Crystal; Space group; Method; Result
orthorhombic Sc3S4; #65; DFT-r2SCAN; volume 19.9 Å³/atom
tetragonal ZnCuCa2; #123; DFT-r2SCAN; "mean Bader charge (Ca) 1.29 e; mean Bader charge (Cu) -1.34 e; mean Bader charge (Zn) -1.23 e"